Calculated properties

HSE06 on r2SCAN+rVV10 geometries predicts that tetragonal (P42/nmc) HfO2 with Ca on 3.12% of the cation sites and compensating vacancies on 1.56% of the O sites (clamped to the polar phase's (111) plane at +2% biaxial strain, in its own lowest orientation, one quasi-random Hf31CaO63 cell) (remark: the same calculation in r2SCAN+rVV10 missed its lab check; the tetragonal cell is distorted, and is tetragonal only on average) has a film energy relative to the polar orthorhombic phase (Pca2_1) film of 33.3 meV per formula unit.